{"formula": "initially clean Ge(100)-p(2×2) (asymmetric dimers) with 1.6 Cl/nm² added", "case": "recoil ejection of Cl from the surface, single recoil event of 4.011 eV, outermost Cl knocked outward at 0° to the surface normal, 1 Cl-Ge bond to the substrate, 1.28 nm² supercell at 0 K", "xc": "r²SCAN molecular dynamics", "gain in potential energy (at 13.16 fs) [eV]": 0.93, "gain in potential energy (at 24.93 fs) [eV]": 1.77, "gain in potential energy (at 42.28 fs) [eV]": 2.53, "gain in potential energy (at 64.3 fs) [eV]": 3.01, "gain in potential energy (at 90.46 fs) [eV]": 3.23}
{"formula": "β-Si3N4(0001) with 6.0 NH2 and 6.0 NH per nm²", "case": "N atom (in C2H10N3Si; bonded to H, N and Si) of the adsorbed product of the step N-SiH(NMe2)2* + N2H4 → N-SiH(NMe2)(NHNH2)* + HNMe2 (earlier: SiH(NMe2)3 binds at N-H and loses NMe2 as HNMe2), coverage 0.67 per nm²", "xc": "HSE06 ΔSCF on r²SCAN+rVV10 geometries", "remark": "its lab check passed, but had no case like this; the product may have lower forms", "core-level N 1s binding energy (from the vacuum level of the adsorbate-free surface, calibrated to one measured line) [eV]": 403.22, "core-level N 1s binding-energy shift (relative to the substrate's own line) [eV]": 2.79}
{"formula": "RuO(CH2CHCHCH2)* → Ru(CH2CHCHCH2)* + O* on Ru(10-15) precovered with 8.9 O/nm²", "case": "surface cell area 1.35 nm²", "xc": "harmonic transition-state theory on RPBE//rev-vdW-DF2", "remark": "the layer rearranges into a higher form than its reference, and a lower one may exist; the search may have missed a lower arrangement of the layer", "log10 of the forward rate constant in s⁻¹ (200 °C)": 1.0, "log10 of the forward rate constant in s⁻¹ (300 °C)": 3.1, "log10 of the forward rate constant in s⁻¹ (400 °C)": 4.6, "log10 of the backward rate constant in s⁻¹ (300 °C, per site at unit coverages)": -0.6}
{"formula": "BN", "sg": "F-43m", "case": "Be on B's site next to a vacancy of N, charge -1, spin 1/2, about Cs symmetry, nucleus: Be with 3 N at 1.67 to 1.70 Å, part of the defect, 2.48 Å from the atom with the most spin", "xc": "DFT-HSE06", "net p spin on the atom (in its PAW sphere) [electrons]": -0.001}